According to DFT-r2SCAN, the (100) face of zircon-type HfSiO₄ (remark: on (100), with the saddle 0.77 eV below the gas) has an activation energy for H₂O dissociation from the gas phase (this run's DFT functional) of 0.00 eV.